First-principles data

## shorted parallel-plate capacitor made of (0001)-oriented WZ Al<sub>0.67</sub>Sc<sub>0.33</sub>N and (111)-oriented, titanium-terminated TiN electrodes, 8 cation planes thick, ordered alloy with zigzag chains of the rarer cation, rock-salt TiN strained to fit the film, abrupt single-domain model, polarized from bottom to top, with one added H atom in the layer of cation plane 4 from the bottom, one per 55 Å², neutral cell, planes counted from the interface that the polarization points away from
r²SCAN+rVV10 results
remark: not checked against measurements; the electrode is strained by up to 5.6%
mean cation Bader charge in cation plane 7: 2.22 e
mean cation Bader charge in cation plane 8: 1.71 e

## short-circuited Pt(111)/wurtzite Al<sub>0.67</sub>Sc<sub>0.33</sub>N(0001)/Pt(111) capacitor, 8 cation planes thick, ordered alloy with zigzag chains of the rarer cation, fcc Pt strained to fit the film, abrupt single-domain model, polarized from bottom to top, with one N vacancy in the outermost layer at the top interface, one per 55 Å², neutral cell, planes counted from the interface that the polarization points away from
r²SCAN+rVV10 results
remark: not checked against measurements
mean cation Bader charge in cation plane 7: 2.23 e
mean cation Bader charge in cation plane 8: 2.13 e

## short-circuited V(110)/wurtzite GaN(0001)/V(110) capacitor, 8 cation planes thick, bcc V strained to fit the film, single domain, planes counted from the interface that the polarization points away from
r²SCAN+rVV10 results
remark: not checked against measurements; an interface reacted
mean cation Bader charge in cation plane 7: 1.45 e
mean cation Bader charge in cation plane 8: 0.55 e

## ferroelectric Pca2_1 ZrO<sub>2</sub>(001) film sandwiched between Ti-terminated TiN(111) electrodes under short-circuit conditions, 8 cation planes thick, rock-salt TiN strained to fit the film, abrupt single-domain model, polarization counted from cubic fluorite, with 1/2 O added and 1/2 H added for each outermost cation at its top interface, polarized away from the top interface, planes counted from the interface that the polarization points away from
r²SCAN+rVV10 results
remark: not checked against measurements
mean cation Bader charge in cation plane 7: 2.63 e
mean cation Bader charge in cation plane 8: 1.90 e